Calculated properties

Crystal  Symmetry  Method  Electron effective mass [m₀]
RbKPtCl$_6$  F-43m  PBEsol  0.66